First-principles data

beta-Si3N4 (P63/m, #176), point defect K_Si, using elemental reference phases for the atomic chemical potentials / r2SCAN with HSE06 band edges + a polaron self-interaction correction (remark: not converged with the cell's size; not checked against measurements) / formation energy with Fermi level in mid gap 7.30 eV / most stable charge with Fermi level in mid gap -2 e
ZnGaInO4 (P2/m, #10), V_O-Al_Ga, Ga and Zn ordered in rows, charge +2, C1 symmetry, local vibrational mode: the 2nd highest of 4 / RPBE at r2SCAN's lattice (remark: its lab check passed, but had no case like this; the structure may be metastable in r2SCAN) / harmonic wavenumber 773 cm-1
B + Kr system (two neutral atoms in free space), head-on approach along the lowest potential curve found, at the stated c.m. energy / scalar-relativistic LDA (remark: not checked against measurements) / distance of closest approach (at 1 eV) 1.871 Å / distance of closest approach (at 3 eV) 1.615 Å / distance of closest approach (at 10 eV) 1.329 Å / distance of closest approach (at 30 eV) 1.080 Å / distance of closest approach (at 100 eV) 0.805 Å / distance of closest approach (at 300 eV) 0.562 Å
reaction of [Ga(H2O)6]³⁺ with C6H4N3⁻ in water to give [Ga(C6H5N3)(OH)(H2O)4]²⁺ and H2O, ligand, in any protonation state: benzotriazole / ωB97M-V/SMD//B3LYP-D4 with 12 explicit outer waters (remark: this method missed its lab check; the method's mean absolute error on like measurements is 1.8 log units) / log10 of the binding constant at 25 °C 6.0 / standard Gibbs energy of reaction at 25 °C -34.1 kJ/mol
Al(Me-amd)(CH3) adsorbed on Al/Ir-terminated IrAl(110), Me-amd: N,N'-dimethylacetamidinate / optB88-vdW//rev-vdW-DF2 (remark: the same calculation in rev-vdW-DF2 missed its lab check) / formation energy (against Al(s), CH4(g), NH3(g) and H2(g)) 1.45 eV
Mg-Ta co-doped wurtzite AlN with 16.7% Mg and 8.33% Ta on the cation sites, (0001) film, εxx = εyy = +1%, single SQS cell (Al36Mg8Ta4N48) / DFT (PBEsol) (remark: the same calculation in r2SCAN+rVV10 missed its lab check) / optical permittivity perpendicular to c 5.00 / optical permittivity along c 5.32
gaseous NiCl2(AsH3), name: (arsine)dichloronickel / B2GP-PLYP-D3(BJ)//ωB97X-D3(BJ) (remark: not checked against measurements) / vertical ionization energy 9.88 eV / vertical electron affinity 2.82 eV / adiabatic electron affinity 3.01 eV / anion vertical detachment energy 3.24 eV
α-AlF3(01-12) with one added AlF3 unit, ligand transfer F* + SiCl2(CH3)2 → Cl* + SiFCl(CH3)2, which hands Cl to the added Al atom (originally bonded to 5 F), 1.92 nm² cell / r2SCAN+rVV10 (remark: this method missed its lab check on barriers; the barrier may be largely the molecule's release from another site) / activation barrier (from the adsorbed state) 1.67 eV / transition-state energy (relative to the separated reactants) 0.70 eV / reverse barrier (from the adsorbed products) 2.26 eV / overall barrier (largest rise from any state to a later one, desorption included) 1.67 eV
Y dopant on the Hf site at the 180° (010) domain wall in orthorhombic Pca2_1 HfO2, with the tetragonal pattern kept and the polar layers in register, at -1% biaxial strain across the polar axis, charge -1, defect at (0, 0, 0) of the non-polar parent's cell, one defect per 53 Å² of wall, wall moving with oxygen staying in its cation tetrahedron / PBEsol on r2SCAN+rVV10 geometries (remark: not checked against measurements) / barrier for the same area of wall without the defect 0.182 eV
amorphous oxide with a metal composition of In:Ga:Zn = 4:2:3, O atom (neighbours Ga at 2.03 Å (which has 5 O), In at 2.07 Å (5 O), In at 2.16 Å (5 O)), pristine structure from quench run 2, 1 eV line broadening, absolute energy scale set by the measured peak of ZnO / LAK with a full core hole on r2SCAN geometries (remark: such values missed their lab check; a learned potential made the glass) / onset of the O K-edge absorption (where the cross-section reaches 0.25 Mb) 531.06 eV / centroid of the O K-edge absorption (over 528 to 548 eV) 538.39 eV / peak energy of the O K-edge absorption (1st of 4 peaks) 534.7 eV / peak energy of the O K-edge absorption (2nd of 4 peaks) 537.4 eV / peak energy of the O K-edge absorption (3rd of 4 peaks) 538.9 eV / peak energy of the O K-edge absorption (4th of 4 peaks) 540.2 eV
Si36N22C28H54 model of a-SiCN:H at 39 at% H, one Xe atom, most favorable site in one cell, center to nearest glass atom 2.06 Å before insertion, shortest contact after insertion 2.90 Å for Xe–H, no thermal motion / r2SCAN+rVV10 (remark: the glass is a bond-switching model) / harmonic wavenumber of the guest with the glass held still (highest mode) 60 cm-1 / harmonic wavenumber of the guest with the glass held still (2nd highest mode) 50 cm-1 / harmonic wavenumber of the guest with the glass held still (3rd highest mode) 50 cm-1
the aqueous reaction H2O + GeHF2(SiH3) → GeHF2(OH) + SiH4, undissociated molecules at 1 mol/L in pure water, no explicit solvent / ωB97M-V/SMD//B3LYP-D4 (remark: checked against only a few measurements) / Gibbs energy of reaction at 25 °C -33.4 kJ/mol / electronic energy of reaction -16.5 kJ/mol
TiAl (P4/mmm), P trapped at a vacancy of Ti / r2SCAN+rVV10 on rescaled r2SCAN geometries (remark: not checked against measurements; run without spin, though r2SCAN would give the crystal moments) / log10 of the vacancies per host atom needed to trap half of the P (100 °C) -49.6 / log10 of the vacancies per host atom needed to trap half of the P (400 °C) -28.5 / log10 of the vacancies per host atom needed to trap half of the P (800 °C) -18.7
native oxide of tungsten, modeled as amorphous WO3 with 4.1 OH per nm², reaction MoCl5 → MoCl4* + Cl* at a full inhibitor layer of (dimethylamino)trimethylsilane (bound by SiMe3(NMe2) + H* → SiC3H9* + C2H7N; 2.7 per nm²), cell footprint 1.46 nm², gas pressure set to 10 Pa / transition-state theory on HSE06-D3(BJ)//r2SCAN+rVV10 (remark: not checked against measurements; a higher saddle may lie on the way; a surface atom is drawn up, over an unknown barrier; an unconfirmed saddle; one patch of a glass that a learned potential made; with estimated vibrations) / log10 of the reverse rate constant in s⁻¹ (400 °C) 4.4
the gas-phase dissociation C2H3⁺ → CH2C + H⁺, parent molecule: vinyl radical / ωB97M-V//ωB97X-D3(BJ) (remark: not checked against measurements) / dissociation energy at 0 K 8.24 eV
bond-breaking step RhCl(CO)2* → Rh(CO)2* + Cl* on hydrogen-precovered rhodium (111), 6.0 H nm⁻², 1.01 nm² surface supercell / rev-vdW-DF2 (remark: this method missed its lab check on clean surfaces' barriers) / activation barrier from the adsorbed reactant 0.03 eV / energy of the transition state relative to the gas-phase reactant -3.34 eV / energy of the transition state less that on the clean surface, both relative to the gas 0.00 eV
Si–N bond cleavage by HF together with H3O⁺ in the silicon nitride cluster model Si(NH2)2F-NHSiH3 in aqueous solution, extra explicit H2O: 3, etchant: 1 mol/L, preassociated, mechanism: associative / r2SCAN-D4/SMD//B3LYP-D4 (remark: this method missed its lab check) / Gibbs energy of the fourth transition state relative to the separated reactants (2 H transfers, 25 °C) -100.9 kJ/mol / Gibbs energy of the fourth intermediate relative to the separated reactants (adduct, 25 °C) -143.9 kJ/mol / Gibbs energy of the fifth transition state relative to the separated reactants (Si-N breaks, 25 °C) -117.1 kJ/mol / Gibbs energy of the product complex relative to the separated reactants (25 °C) -162.3 kJ/mol
TiN(100) (clean surface), inhibitor layer of 1-hexyne (bound by BuCCH → C6H9* + ½ H2), 1.78 nm² surface unit cell / r2SCAN+rVV10 (remark: this method missed its lab check on layers' densities and losses; its electronic state is in doubt) / reaction energy per added molecule (from 3.9 to 4.5 per nm²) -0.14 eV / reaction energy per added molecule (from 4.5 to 5 per nm²) -0.48 eV
amorphous oxide with a metal composition of In:Ga:Zn = 2:3:1, H atom (neighbours Zn at 1.85 Å (which has 5 O), Zn at 1.86 Å (4 O); nearest O at 2.57 and 2.58 Å) with the most spin in its sphere at interstitial H (charge 0; as H on metal; nearest metals Zn at 1.9 Å, Zn at 1.9 Å, In at 2.8 Å, In at 3.0 Å and Ga at 3.2 Å) / LAK on r2SCAN geometries (remark: a learned potential made the glass; this form is never the stable one in HSE06) / isotropic ¹H hyperfine coupling 727 MHz / principal ¹H hyperfine value (smallest in size) 725 MHz / principal ¹H hyperfine value (middle in size) 725 MHz / principal ¹H hyperfine value (largest in size) 729 MHz
B4C (Cm, #8), point defect As_i / r2SCAN with HSE06 band edges (remark: a lower state may be missing; the host's gap may be too narrow) / transition level above valence band (-1/-3) 3.49 eV / transition level below conduction band (-1/-3) 0.31 eV
amorphous oxide of In and Ga in the atomic ratio 1:2, Ga atom (bonded to 5 O; to 6 O without the defect; 2.46 Å from the defect) at an O vacancy (charge +2; the missing O was bonded to 2 In and 2 Ga; nearest metals In at 2.1 Å, Ga at 2.4 Å, Ga at 2.5 Å, In at 2.5 Å and Ga at 3.6 Å) / r2SCAN meta-GGA (remark: such values missed their lab check; a learned potential made the glass) / quadrupole coupling C_Q of ⁷¹Ga 23.4 MHz / field-gradient asymmetry η 0.39
free-standing (011) slab of polar orthorhombic (Pca21) Hf0.5Zr0.5O2 with 8 cation layers, polar axis c, Hf and Zr in alternate planes, in-plane lattice relaxed, with areas as cut, with 1 × (OH⁻ added on the positive face and H⁺ added on the negative face) per 37 Å² cell / r2SCAN+rVV10 (remark: not checked against measurements) / mean bond length in cation layer 1 (counted from the polarization's positive face) 2.077 Å / mean bond length in cation layer 2 (counted from the polarization's positive face) 2.131 Å / mean bond length in cation layer 3 (counted from the polarization's positive face) 2.141 Å / mean bond length in cation layer 4 (counted from the polarization's positive face) 2.135 Å / mean bond length in cation layer 5 (counted from the polarization's positive face) 2.133 Å / mean bond length in cation layer 6 (counted from the polarization's positive face) 2.134 Å
zinc impurity at the (10-11)[1-210] symmetric tilt boundary in hexagonal close-packed ruthenium, on a Ru site at a distance of 2.3 Å from the grain boundary plane, 1 solute atom per 0.66 nm² of boundary / r2SCAN meta-GGA (remark: this method missed its lab check) / segregation energy from a substitutional site in bulk Ru (negative if bound) -0.22 eV
otherwise H-covered 4H-SiC(000-1), reaction SiH4(g) → SiH3* + H* (dissociative adsorption) at two neighbouring top atoms (bare C and bare C), 0.98 nm² cell / HSE06-D3(BJ)//r2SCAN+rVV10 (remark: r2SCAN+rVV10 missed its lab check on barriers; a spin crossing wasn't calculated; its electronic state is in doubt) / activation barrier (from the adsorbed state) 0.26 eV / transition-state energy (relative to the separated reactants) -0.12 eV / reverse barrier 4.58 eV / overall barrier (largest rise from any state to a later one) 0.26 eV
MoCl4 + N2H4 → Mo(NH2NH)Cl3 + HCl (gas-phase protonolysis) / PBE0-D3(BJ)//ωB97X-D3(BJ) (remark: the same calculation in ωB97M-V missed its lab check on transition metals' reaction enthalpies) / reaction enthalpy at 298 K -9.5 kJ/mol
gas-phase dissociative ionization e⁻ + SbH2(NMe2) → SbH2⁺ + NMe2 + 2 e⁻ / CCSD(T)//ωB97X-D3(BJ) (remark: not checked against measurements) / thermochemical threshold energy at 0 K 10.67 eV
gas-phase reaction InCl2(NC4H8)⁻ → InCl2⁻ + NC4H8, ligand: pyrrolidino / ωB97M-V//ωB97X-D3(BJ) (remark: not checked against measurements) / dissociation energy at 0 K 0.84 eV
*SiBr3N(CH3)2 → *SiBr2N(CH3)2 + *Br on NbSi2(10-12) (Si-terminated) / optB88-vdW//rev-vdW-DF2 (remark: not checked against measurements) / reaction energy (each species adsorbed separately) -1.60 eV
amorphous Al2O3 with 7.2 OH per nm², F atom (bonded to Al of the surface) of reacted F2 (split into 2 × F (on Al)), coverage 0.90 per nm² / HSE06 ΔSCF on r2SCAN+rVV10 geometries (remark: its lab check passed, but had no case like this; one small patch, and a learned potential made the glass; the surface is metastable, as it has a lower form; other products may be lower) / core-level F 1s binding energy (from the vacuum level of the adsorbate-free surface, calibrated to one measured line) 690.34 eV
monoclinic ZrO2 (P21/c, #14), point defect Zr_i, charge +4, atom: Zr with 7 O at 1.98 to 2.47 Å and 1 Zr at 2.69 Å, part of the defect / r2SCAN ΔSCF (remark: such values missed their lab check, which had only other elements) / core-level Zr 3d binding-energy shift (relative to the perfect crystal) 0.39 eV / initial-state part of the Zr 3d shift (relative to the perfect crystal) 0.52 eV / final-state (screening) part of the Zr 3d shift (relative to the perfect crystal) -0.13 eV
clean Mo(110), C6H6 adsorbed, 1.12 nm² surface unit cell / RPBE//r2SCAN+rVV10 (remark: not checked against measurements) / molecular adsorption energy (negative if bound) -0.93 eV
SiMe3Cl adsorbed on bare α-quartz SiO2(0001), closed by siloxane bridges, not dissociated, surface concentration 0.70E14 cm-2 / r2SCAN+rVV10 / shortest nonbonded distance from adsorbate H to surface O 2.58 Å